DFT results

r²SCAN+rVV10 with HSE06 band edges predicts that CuSbS2 (001)/Pb2ZrTiO6 (110) [perovskite (100)] (remark: this method missed its lab check) has a conduction offset (film less substrate) of 0.01 eV.
r²SCAN+rVV10 with HSE06 band edges gives Fm-3m PbSe(110) on Fm-3m CaF2(110) (remark: this method missed its lab check) a conduction offset (film less substrate) of -4.19 eV.
r²SCAN+rVV10 with HSE06 band edges predicts that R-3c Al2O3(0001) on Fm-3m PbTe(111) (remark: this method missed its lab check) has a conduction offset (film less substrate) of 5.65 eV.
r²SCAN+rVV10 with HSE06 band edges gives Ba2ZrO4 (110)/Bi2O3 (010) (remark: this method missed its lab check) a conduction offset (film less substrate) of 1.99 eV.
r²SCAN+rVV10 with HSE06 band edges predicts that BiOBr (001)/ZnIn2Se4 (100) (remark: this method missed its lab check) has a conduction offset (film less substrate) of 0.07 eV.
r²SCAN+rVV10 with HSE06 band edges predicts that Bi2O2Te (112)/BaMoO4 (101) has a conduction offset (film less substrate) of -2.19 eV.
r²SCAN+rVV10 with HSE06 band edges gives Bi2Se3O10 (110)/Se (10-10) (remark: this method missed its lab check) a conduction offset (film less substrate) of 0.80 eV.
r²SCAN+rVV10 with HSE06 band edges gives RuSb2 (101)/PbS (100) (remark: this method missed its lab check) a conduction offset (film less substrate) of 0.52 eV.